HSEsol predicts that Rb16K7BaRh8Cl48 (space group #8) has a crystal density of 2.76 g/cm3 and a ΔE vs. competing phases of 22 meV atom⁻¹.

r²SCAN predicts that MgB2O4 (space group #60) has a calculated band gap Eg of 5.88 eV.

r²SCAN gives the (100) surface of Ta16W11Os5 (space group Im-3m) a surface energy per unit area of 3.93 J/m^2.

r2SCAN, against HSE06's band edges predicts that an interstitial gallium atom in B20 RuSi has a deepest defect level measured from the nearest band edge of 0.33 eV.

revTPSS gives β′-AgZn (space group Pm-3m) a crystal density of 9.54 g/cm3 and a density of states at the Fermi level of 0.24 per eV per atom.

PET-OMat, anharmonic (SCPH), static frequency at 300 K, on a structure that the potential relaxed and DFT didn't gives Rh3SbTe (space group #63) (temperature: 300) a static frequency of the lowest-lying zone-centre optic mode at 300 K by SCPH with a machine-learning interatomic potential of 77 cm^-1.

r²SCAN predicts that a single osmium impurity atom in OsPt15Si8 (space group #216) has an impurity solution enthalpy of -0.03 eV, a dopant solution energy at the solubility limit of 0.12 eV, a solute misfit volume ΔV of -1.5 Å^3 and a vacancy–solute binding energy Eb of -0.15 eV.

DD-RSH-CAM with spin-orbit coupling predicts that BeCdGe2P4 (space group I-4) has a calculated bandgap difference (lowest direct − fundamental, DD-RSH-CAM) of 0.27 eV.

r2SCAN+U+rVV10 gives Ti2VO6 (space group #136) a crystal density of 4.40 g/cm3 and a ΔE vs. competing phases of 19 meV atom⁻¹.

r²SCAN gives Mn2Ru3Al4 (space group #164) a heat of formation of -0.47 eV/atom.

G0W0@r2SCAN predicts that C6H8N4S (space group #15) has a calculated smallest vertical QP gap minus fundamental QP gap (G₀W₀ without e–h interaction) of 0.03 eV.

r2SCAN+rVV10 predicts that the (11-20) surface of ZrTiTe3 (space group P-31c) has a WF of 4.85 eV.